First-principles data

monoclinic Ca$_2$Cu$_3$PdGe$_2$P$_2$ (space group #5) was studied in BEEF-vdW, where its electronic density of states near the Fermi level (within about 0.2 eV) equals 0.270 states/eV per atom. Within DFT-PBEsol, LaSi3 (space group Pm-3m) is found to have a calculated density of 4.846 g/cm³, a nearest-neighbor distance averaged over all atoms of 3.001 Å, a cell parameter a of 4.245 Å and an average of the 12 shortest interatomic distances from the La site of 3.001 Å. TaRh3B (space group Pm-3m) (on the lattice of HfRh3B) was studied in DFT-HSE06, where its calculated band-gap energy equals 0.0 eV. Within optPBE-vdW, rhombohedral Fe$_6$Si (space group #166) (no spin) is found to have an electronic density of states near the Fermi level (within about 0.2 eV) of 2.790 states/eV per atom and a relative energy vs. the run started from ferromagnetic order of 375.7 meV per Fe atom. Within rMS-RPBEl, monoclinic Ba$_2$VO$_3$ (space group #12) is found to have a magnetic moment of 0.0 μ_B/atom. TcCuF6 (space group R-3) was studied in DFT-PBEsol, where its calculated band-gap energy equals 0.0 eV. Bi5CN4 (space group I4/m) was studied in DFT-PBEsol, where its atomic volume equals 17 Å³/atom. Within HSE12s, orthorhombic Ni$_3$Fe$_3$Cu$_2$ (space group #65) (remark: doubtful: the cell isn't fully relaxed) is found to have an electronic density of states near the Fermi level (within about 0.2 eV) of 0.363 states/eV per atom, a spin polarisation in the vicinity of the Fermi level of -43.06 % and a maximum spin magnetic moment on a single atom of 3.523 μ_B. hexagonal Mg$_3$PdGa$_2$Al$_3$ (space group #189) was studied in DFT-HSE06, where its atomic volume equals 18 Å³/atom. monoclinic Na$_2$MnSnO$_4$ (space group #10) (spins alternating (010) planes) was studied in DFT-PBEsol, where its maximum spin magnetic moment on a single atom equals 4.361 μ_B and its E − E$_{FM}$ (FM-initialized reference) equals -17.92 meV per Mn atom. tetragonal Mg$_2$Y$_3$ (space group #123) (at 3 GPa) was studied in DFT-HSE06, where its calculated band-gap energy equals 0.0 eV. tetragonal PdIn$_2$F$_5$ (space group #123) was studied in vdW-DF-cx, where its electronic density of states near the Fermi level (within about 0.2 eV) equals 0.068 states/eV per atom.